With HSE06 on r²SCAN+rVV10 geometries, we obtain for La in place of Hf paired with a vacancy of O at the 180° domain wall on (100) in polar orthorhombic (Pca21) Hf0.5Zr0.5O2 (with the tetragonal pattern reversed and the polar layers in register, cations ordered in planes that alternate along c, charge +1, defect at (0, 0, 0) and (0.25, -0.25, 0.25) of the non-polar parent's cell, 3-fold O site, one defect per 51 Å² of wall) (remark: not checked against measurements; the defect changes its form as the wall passes; a layer can be half reversed, so the wall's places are only nominal; the defect's form is only metastable; the wall slides freely from some places; uncorrected for its images' field, which can attract the wall) a defect-to-DW binding energy (positive means attraction) of 1.652 eV.
With PBEsol on r²SCAN+rVV10 geometries, we obtain for Al substituting for Ga at the 180° domain wall on (213̄0) in wurtzite GaN (kinked IDB*, kink spacing 2½ cells, migrating by kink motion, charge state 0, one defect per 87 Å² of wall) (remark: not checked against measurements) a defect-to-DW binding energy (positive means attraction) of 0.055 eV and a magnitude of the defect energy difference between the two domains of 0.000 eV.
Calculations on 180° domain wall on (100) in ferroelectric orthorhombic Pca2_1 ZrO₂ with N substituted for O at the wall (with the tetragonal pattern reversed and the polar layers in register, charge -1, defect at (0.25, 0.75, 0.25) of the non-polar parent's cell, 3-fold O site, one defect per 51 Å² of wall) with LDA on r²SCAN+rVV10 geometries (remark: not checked against measurements; the wall slides freely from some places; uncorrected for its images' field, which can attract the wall) yield a defect-to-DW binding energy (positive means attraction) of 0.061 eV.
With LDA on r²SCAN+rVV10 geometries, we obtain for In in place of Al at the 180° domain wall on (21-30) in wurtzite AlN (an IDB* with a kink every 2½ cells, whose step moves those kinks, charge 0, one defect per 82 Å² of wall) (remark: not checked against measurements) a defect-to-DW binding energy (positive means attraction) of 0.015 eV and a magnitude of the defect energy difference between the two domains of 0.000 eV.
Calculations on Ta in place of Hf paired with N in place of O at the 180° domain wall on (010) in polar orthorhombic (Pca21) Hf0.5Zr0.5O2 (tetragonal displacement pattern kept, polar layers unshifted, cations ordered on alternate (001) planes, 0 charge state, defect at (x, y, z) = (0, 0, 0) and (0.25, -0.25, 0.25) of the nonpolar parent cell, 3-fold O site, areal defect density 1/(53 Å²) on the wall) with HSE06 on r²SCAN+rVV10 geometries (remark: not checked against measurements; the wall slides freely from some places) yield a defect-to-DW binding energy (positive means attraction) of 0.133 eV.
Calculations on 180° domain wall on (010) in ferroelectric orthorhombic Pca2_1 HfO₂ with La substituted for Hf at the wall (wall without tetragonal-mode reversal or polar-layer shift, one q = -1 defect per 106 Å² of wall, located at (0, 0, 0) in the non-polar parent cell) with LDA on r²SCAN+rVV10 geometries (remark: not checked against measurements; uncorrected for its images' field, which can attract the wall) yield a defect-to-DW binding energy (positive means attraction) of 0.267 eV and a magnitude of the defect energy difference between the two domains of 0.001 eV.
Calculations on an interstitial O at the 180° domain wall on (010) in polar orthorhombic (Pca21) Hf0.5Zr0.5O2 (tetragonal motif maintained, polar layers lined up, layer-by-layer cation alternation along the c axis, -2 charge state, defect at x = 0, y = 0, z = 0.5 of the nonpolar parent cell, 1 defect per 53 Å² of domain wall) with r²SCAN on r²SCAN+rVV10 geometries (remark: not checked against measurements; the defect partly reverses its neighbours; the defect changes its form as the wall passes; a layer can be half reversed, so the wall's places are only nominal; the extra O can hold its layer partly reversed; the wall slides freely from some places; the wall is held partway through a step, so it depends on the defects' spacing; uncorrected for its images' field, which can attract the wall) yield a defect-to-DW binding energy (positive means attraction) of 0.141 eV.
With PBEsol on r²SCAN+rVV10 geometries, we obtain for a vacancy of Ga paired with O in place of N at the 180° domain wall on (21-30) in wurtzite GaN (an IDB* with a kink every 2½ cells, whose step moves those kinks, charge -2, defect at (0.333, 0.667, 0) and (-0.333, 0.333, 0) of the non-polar parent's cell, one defect per 87 Å² of wall) (remark: not checked against measurements; uncorrected for its images' field, which can attract the wall) a defect-to-DW binding energy (positive means attraction) of 0.579 eV and a magnitude of the defect energy difference between the two domains of 0.000 eV.
With r²SCAN+rVV10, we obtain for the V_Al–O_N complex at the 180° (112̄0) domain wall in wurtzite AlN (inversion domain boundary of armchair type, boundary area per complex 107 Å², charge state -2, constituents at (0.333, 0.667, 0) and (0.333, 0.667, -0.5) in the nonpolar reference structure) (remark: not checked against measurements; the defect partly reverses its neighbours; uncorrected for its images' field, which can attract the wall) a defect-to-DW binding energy (positive means attraction) of 0.269 eV and a magnitude of the defect energy difference between the two domains of 0.870 eV.
Calculations on V_O at the 180° domain wall parallel to (010) in the polar orthorhombic Pca2₁ phase of ZrO₂ (unflipped tetragonal distortion, zero polar-layer shift across the wall, q = 0, defect at x = 0.25, y = 0.75, z = 0.25 of the nonpolar parent cell, 3-fold O site, areal density 1/(54 Å²) on the wall) with LDA on r²SCAN+rVV10 geometries (remark: not checked against measurements) yield a defect-to-DW binding energy (positive means attraction) of 0.085 eV and a magnitude of the defect energy difference between the two domains of 0.001 eV.
Calculations on an Al_Hf–V_O pair at the 180° domain wall lying in the (010) plane of the polar o-phase (Pca2₁) of HfO₂ (for a complex in the +1 charge state at (0, 0, 0) and (0.25, -0.25, -0.25) of the nonpolar parent cell, one per 53 Å² of wall, 3-fold oxygen site, tetragonal distortion unreversed, polar layers in registry) with LDA on r²SCAN+rVV10 geometries (remark: not checked against measurements; uncorrected for its images' field, which can attract the wall) yield a defect-to-DW binding energy (positive means attraction) of 0.329 eV and a magnitude of the defect energy difference between the two domains of 0.033 eV.
Calculations on Si in place of Hf at the 180° domain wall on (010) in polar orthorhombic (Pca21) HfO2 (with the tetragonal pattern kept and the polar layers in register, at -1% biaxial strain across the polar axis, charge 0, defect at (0, 0, 0) of the non-polar parent's cell, one defect per 53 Å² of wall) with HSE06 on r²SCAN+rVV10 geometries (remark: not checked against measurements; the wall slides freely from some places; the wall is held partway through a step, so it depends on the defects' spacing) yield a defect-to-DW binding energy (positive means attraction) of 0.818 eV.
With r²SCAN+rVV10, we obtain for a vacancy of N at the 180° domain wall on (21-30) in wurtzite AlN (an IDB* with a kink every 2½ cells, whose step moves those kinks, charge +3, one defect per 123 Å² of wall) (remark: not checked against measurements; uncorrected for its images' field, which can attract the wall) a defect-to-DW binding energy (positive means attraction) of 0.521 eV and a magnitude of the defect energy difference between the two domains of 0.000 eV.
With LDA on r²SCAN+rVV10 geometries, we obtain for a vacancy of O at the 180° domain wall on (100) in tetragonal PbTiO3 (with a and b clamped to SrTiO3, charge +2, defect at (0.5, 0.5, 0) of the non-polar parent's cell, one defect per 65 Å² of wall) (remark: not checked against measurements; the defect partly reverses its neighbours; uncorrected for its images' field, which can attract the wall) a defect-to-DW binding energy (positive means attraction) of 0.252 eV and a magnitude of the defect energy difference between the two domains of 0.001 eV.
Calculations on 180° domain wall on (100) in ferroelectric orthorhombic Pca2_1 ZrO₂ with Si substituted for Zr at the wall (with the tetragonal pattern reversed and the polar layers in register, charge 0, defect at (0, 0, 0) of the non-polar parent's cell, one defect per 51 Å² of wall) with LDA on r²SCAN+rVV10 geometries (remark: not checked against measurements; the defect partly reverses its neighbours; the two domains differ here, though by symmetry they shouldn't; the wall slides freely from some places) yield a defect-to-DW binding energy (positive means attraction) of -0.135 eV.
With r²SCAN on r²SCAN+rVV10 geometries, we obtain for Gd in place of Hf at the 180° domain wall on (010) in polar orthorhombic (Pca21) Hf0.5Zr0.5O2 (with the tetragonal pattern kept and the polar layers in register, cations ordered in planes that alternate along c, charge -1, defect at (0, 0, 0) of the non-polar parent's cell, one defect per 53 Å² of wall) (remark: not checked against measurements; the wall is held partway through a step, so it depends on the defects' spacing; uncorrected for its images' field, which can attract the wall) a defect-to-DW binding energy (positive means attraction) of 0.093 eV.
With HSE06 on r²SCAN+rVV10 geometries, we obtain for Zr in place of Hf at the 180° domain wall on (100) in polar orthorhombic (Pca21) HfO2 (with the tetragonal pattern kept and the polar layers in register, charge 0, defect at (0, 0, 0) of the non-polar parent's cell, one defect per 51 Å² of wall) (remark: not checked against measurements; the fixed cell favours places midway through a step) a defect-to-DW binding energy (positive means attraction) of 0.004 eV.
With r²SCAN on r²SCAN+rVV10 geometries, we obtain for Y substituting for Al paired with O substituting for N at the 180° domain wall on (101̄0) in wurtzite AlN ({10-10} inversion domain boundary, IDB* structure, charge state q = +1, defect at (0.333, 0.667, 0) and (0.333, 0.667, -0.5) in fractions of the nonpolar parent cell, defect coverage one per 93 Å²) (remark: not checked against measurements; uncorrected for its images' field, which can attract the wall) a defect-to-DW binding energy (positive means attraction) of -0.003 eV and a magnitude of the defect energy difference between the two domains of 0.374 eV.
Calculations on B substituting for Al paired with O substituting for N at the 180° domain wall on (101̄0) in wurtzite AlN ({10-10} inversion domain boundary, IDB* structure, charge state q = +1, defect at (0.333, 0.667, 0) and (-0.333, 0.333, 0) in fractions of the nonpolar parent cell, defect coverage one per 93 Å²) with r²SCAN on r²SCAN+rVV10 geometries (remark: not checked against measurements; uncorrected for its images' field, which can attract the wall) yield a defect-to-DW binding energy (positive means attraction) of 0.356 eV and a magnitude of the defect energy difference between the two domains of 0.000 eV.
With r²SCAN on r²SCAN+rVV10 geometries, we obtain for Ta substituting for Al at the 180° domain wall on (112̄0) in wurtzite AlN (armchair polarity inversion boundary, +2 charge state, one defect for every 107 Å² of boundary) (remark: not checked against measurements; uncorrected for its images' field, which can attract the wall) a defect-to-DW binding energy (positive means attraction) of 0.015 eV and a magnitude of the defect energy difference between the two domains of 0.000 eV.
With HSE06 on r²SCAN+rVV10 geometries, we obtain for Zr substituting for Ga at the 180° domain wall on (213̄0) in wurtzite GaN (kinked IDB*, kink spacing 2½ cells, migrating by kink motion, charge state +1, one defect per 87 Å² of wall) (remark: not checked against measurements; uncorrected for its images' field, which can attract the wall) a defect-to-DW binding energy (positive means attraction) of 0.139 eV and a magnitude of the defect energy difference between the two domains of 0.000 eV.
With r²SCAN on r²SCAN+rVV10 geometries, we obtain for Ca substituting for Ga at the 180° domain wall on (213̄0) in wurtzite GaN (kinked IDB*, kink spacing 2½ cells, migrating by kink motion, charge state -1, one defect per 87 Å² of wall) (remark: not checked against measurements; uncorrected for its images' field, which can attract the wall) a defect-to-DW binding energy (positive means attraction) of 0.189 eV and a magnitude of the defect energy difference between the two domains of 0.000 eV.
Calculations on the Mg_Al–Hf_Al defect pair at the (213̄0) 180° domain wall in wurtzite AlN (stepped IDB* (a kink each 2½ cells), propagating through movement of those kinks, net defect charge 0, defect coordinates (0.333, 0.667, 0) and (-0.333, 0.333, -0.5) referred to the cell of the nonpolar parent phase, one defect in each 82 Å² of wall) with PBEsol on r²SCAN+rVV10 geometries (remark: not checked against measurements) yield a defect-to-DW binding energy (positive means attraction) of 0.052 eV and a magnitude of the defect energy difference between the two domains of 0.079 eV.
Calculations on W on the Ti site at the 180° ferroelectric domain wall on the (100) plane in tetragonal PbTiO₃ (a and b locked to those of SrTiO₃, defect with q = +2 at (0.5, 0.5, 0.5) (non-polar parent cell, fractional), A_wall = 65 Å² per defect) with r²SCAN+rVV10 (remark: not checked against measurements; uncorrected for its images' field, which can attract the wall) yield a defect-to-DW binding energy (positive means attraction) of 0.039 eV and a magnitude of the defect energy difference between the two domains of 0.001 eV.
With r²SCAN on r²SCAN+rVV10 geometries, we obtain for Si substituting for Al paired with C substituting for N at the 180° domain wall on (213̄0) in wurtzite AlN (stepped IDB* (a kink each 2½ cells), propagating through movement of those kinks, net defect charge 0, defect coordinates (0.333, 0.667, 0) and (0.333, 0.667, -0.5) referred to the cell of the nonpolar parent phase, one defect in each 82 Å² of wall) (remark: not checked against measurements) a defect-to-DW binding energy (positive means attraction) of 0.106 eV and a magnitude of the defect energy difference between the two domains of 0.760 eV.
Calculations on Y in place of Hf at the 180° domain wall on (110) in polar orthorhombic (Pca21) HfO2 (with the tetragonal pattern reversed and the polar layers in register, charge -1, defect at (0, 0, 0) of the non-polar parent's cell, one defect per 73 Å² of wall) with LDA on r²SCAN+rVV10 geometries (remark: not checked against measurements; uncorrected for its images' field, which can attract the wall) yield a defect-to-DW binding energy (positive means attraction) of 0.043 eV and a magnitude of the defect energy difference between the two domains of 0.001 eV.
With r²SCAN on r²SCAN+rVV10 geometries, we obtain for Mg substituting for Al at the 180° domain wall on (213̄0) in wurtzite AlN (charge state -1, one defect per 81 Å² of an IDB* kinked every 2½ cells, wall step displacing the kinks, -2% biaxial strain perpendicular to the polarization) (remark: not checked against measurements; a deeper place may be missing; uncorrected for its images' field, which can attract the wall) a defect-to-DW binding energy (positive means attraction) of 0.050 eV.
Calculations on N on the O site at the 180° ferroelectric domain wall on the (100) plane in tetragonal PbTiO₃ (a and b locked to those of SrTiO₃, defect with q = -1 at (0, 0.5, 0.5) (non-polar parent cell, fractional), A_wall = 65 Å² per defect) with r²SCAN+rVV10 (remark: not checked against measurements; uncorrected for its images' field, which can attract the wall) yield a defect-to-DW binding energy (positive means attraction) of 0.037 eV and a magnitude of the defect energy difference between the two domains of 0.001 eV.
Calculations on Sc substituting for Al paired with O substituting for N at the 180° domain wall on (112̄0) in wurtzite AlN (inversion domain boundary of armchair type, boundary area per complex 107 Å², charge state +1, constituents at (0.333, 0.667, 0) and (-0.333, 0.333, 0) in the nonpolar reference structure) with LDA on r²SCAN+rVV10 geometries (remark: not checked against measurements; uncorrected for its images' field, which can attract the wall) yield a defect-to-DW binding energy (positive means attraction) of 0.175 eV and a magnitude of the defect energy difference between the two domains of 0.000 eV.
Calculations on an Al_Zr–V_O pair at the 180° domain wall lying in the (010) plane of the polar o-phase (Pca2₁) of ZrO₂ (sign change of the tetragonal order parameter at a locally Pbca wall, polar sheets in register, charge +1 defect at (x, y, z) = (0, 0, 0) and (0.25, -0.25, 0.25) of the nonpolar parent cell, 3-fold O site, one such defect every 54 Å² of wall) with PBEsol on r²SCAN+rVV10 geometries (remark: not checked against measurements; uncorrected for its images' field, which can attract the wall) yield a defect-to-DW binding energy (positive means attraction) of -0.003 eV and a magnitude of the defect energy difference between the two domains of 0.001 eV.
Calculations on B substituting for Al at the 180° domain wall on (101̄0) in wurtzite AlN (zigzag IDB* wall, defect charge q = 0, A_wall = 93 Å² per defect) with LDA on r²SCAN+rVV10 geometries (remark: not checked against measurements) yield a defect-to-DW binding energy (positive means attraction) of 0.137 eV and a magnitude of the defect energy difference between the two domains of 0.000 eV.
With r²SCAN+rVV10, we obtain for an Y_Zr–V_O pair at the 180° domain wall lying in the (010) plane of the polar o-phase (Pca2₁) of ZrO₂ (for a complex in the +1 charge state at (0, 0, 0) and (0.25, -0.25, 0.25) of the nonpolar parent cell, one per 54 Å² of wall, 3-fold oxygen site, tetragonal distortion unreversed, polar layers in registry) (remark: not checked against measurements; the defect's form is only metastable; the wall slides freely from some places; uncorrected for its images' field, which can attract the wall) a defect-to-DW binding energy (positive means attraction) of 0.453 eV.